[optPBE-vdW] Mg2Ir2Al [Immm], (100) surface, 3.9 Å film: WF = 4.49 eV
[r²SCAN] LaPtNi3Pd [Imma]: calculated energy gap = 0.00 eV
[GGA-PBEsol] MnSn2Te4 (100) [C2/m], 20.3 Å thick layer: WF = 4.44 eV
[GGA-PBEsol] HfNiAl5 [P4/mmm]: DOS within ~0.4 eV of E_F = 0.384 states/eV per atom